DFT-r2SCAN predicts that AgPd(001) (P4/nmm, tetragonal) (slab: large) has an E_ads of H2O (r2SCAN) of -0.26 eV, an E_ads of NH3 (r2SCAN) of -0.39 eV and a r2SCAN adsorption energy difference (H2O minus NH3) of 0.128 eV.
DFT-r2SCAN predicts that CuRu4Ta3 (Pmmm, orthorhombic) has a B_0 of 260 GPa.
DFT-r2SCAN gives nitrogen in an interstitial position in Ir2La2Si (C2/c, monoclinic) an interstitial nitrogen binding energy of 1.60 eV, a ΔV_rel(N_i) of 7.2 Å3 and a change in total magnetic moment of the cell on adding one N atom of 0.00 Bohr magnetons.
DFT (LDA) predicts that AlIr2Y2(011) (Immm, orthorhombic) has a surface formation energy of 1.7 J/m².